formula & symmetry & functional & result & experimental value \\
\hline
F$_7$HgSbTe & P-1 & r2SCAN+rVV10 & density 5.89 g/cm³; energy above competing phases 50 meV/atom; cohesive energy 3.32 eV/atom; states at Fermi level 0.03 per eV per atom & - \\
Ba4Mo14N21 & P-6 & r²SCAN & density 7.54 g/cm³; energy above competing phases -33 meV/atom; cohesive energy 5.57 eV/atom; states at Fermi level 0.28 per eV per atom & - \\
TaOI$_3$ (tantalum oxytriiodide) & C2/m & r2SCAN+rVV10 & density 6.18 g/cm³; energy above competing phases 7 meV/atom; cohesive energy 4.37 eV/atom & - \\
Pd$_4$Ru$_5$V$_7$ & P4mm & r²SCAN & density 9.61 g/cm³; energy above competing phases 95 meV/atom; cohesive energy 5.26 eV/atom; states at Fermi level 0.82 per eV per atom & - \\
Li2MnHfO4 & P4122 & r2SCAN+U & density 6.25 g/cm³; energy above competing phases 13 meV/atom & - \\
Ag2HgGeS4 & I-42m & r²SCAN & density 5.53 g/cm³; energy above competing phases 11 meV/atom; cohesive energy 3.01 eV/atom & Ag2HgGeS4 (orthorhombic): density 5.629 g/cm³ (calculated from X-ray cell) \\
CaO$_6$RaTi$_2$ & Pm-3m & r2SCAN+rVV10 & density 6.19 g/cm³; energy above competing phases 57 meV/atom; cohesive energy 6.47 eV/atom & - \\
Ce$_4$IrO$_9$ & Fmmm & r²SCAN & density 7.97 g/cm³; cohesive energy 6.67 eV/atom; states at Fermi level 0.189 per eV per atom & - \\
ordered LiMg$_{0.3}$Zn$_{0.7}$N & C222 & r²SCAN & density 4.21 g/cm³; energy above competing phases 1 meV/atom; cohesive energy 3.14 eV/atom & - \\
HfPb$_2$Pd$_5$ & I4/mmm & r²SCAN & density 11.69 g/cm³; cohesive energy 4.48 eV/atom; states at Fermi level 0.557 per eV per atom & - \\
Br$_3$SbSr$_3$ & I4$_1$32 & r²SCAN & density 3.84 g/cm³; energy above competing phases 12 meV/atom; cohesive energy 3.73 eV/atom & - \\
InVO$_4$ (indium vanadate) & P-1 & r2SCAN+rVV10 & density 4.41 g/cm³; energy above competing phases 36 meV/atom; cohesive energy 5.44 eV/atom & InVO4 (phase not stated): density 4.61 g/cm³ (crystalline phase) \\
F$_3$O$_6$Sb$_7$ & R3m & r2SCAN+rVV10 & density 5.08 g/cm³; energy above competing phases 182 meV/atom; cohesive energy 3.79 eV/atom & - \\
GeHfS & P4/nmm & revTPSS & density 9.17 g/cm³; states at Fermi level 0.15 per eV per atom & density 9.09 g/cm³ (tetragonal, X-ray density) \\
Si$_5$C$_5$H$_2$ & P-3m1 & r2SCAN+rVV10 & density 2.74 g/cm³; energy above competing phases 27 meV/atom; cohesive energy 5.88 eV/atom & - \\
N$_2$ScSnZr$_2$ & P6$_3$/mmc & r²SCAN & density 6.82 g/cm³; energy above competing phases 79 meV/atom; cohesive energy 6.23 eV/atom; states at Fermi level 0.45 per eV per atom & - \\